DFT results

Q: What does B3LYP give for AuIn2AsS2 [I-4m2, no. 119] (lattice parameters set to AgIn2AsS2 values)?
A: The calculated smallest direct gap is 0.268 eV.

Task: estimate the DFT (r2SCAN) result for MgCu3S2TeSe [Pm, no. 6].
Answer: formation energy -0.43 eV/atom

Task: estimate the DFT (PBEsol) result for NbNi4 [I4/m, no. 87].
Answer: bulk modulus 231 GPa

Q: What does DFT (r2SCAN) give for TiRh2Al5 [Cm, no. 8]?
A: The density of states within about 0.2 eV of the Fermi level is 0.483 states/eV per atom.